Simulation summary

Formula & Case & Theory & Remark & Core-level Sb 3d5/2 binding-energy shift (relative to Sb bonded to 3 O in gaseous Sb(OEt)3) [eV] \\
\hline
α-cristobalite SiO2(101) with 4.9 single silanols per nm² & Sb atom (in C4H9O2Sb; bonded to 2 O, and to O of the surface) of the adsorbed product of the step O-Sb(OEt)2* + H → O-Sb(OEt)(OCHMe)* + H2 (earlier: Sb(OEt)3 binds at O-H and loses OEt as EtOH), coverage 0.61 per nm² & PBEsol ΔSCF on r²SCAN+rVV10 geometries & not checked against measurements; the product may have lower forms; less sure, as electrons probably drifted into a level that the hole pulls down & 0.14 \\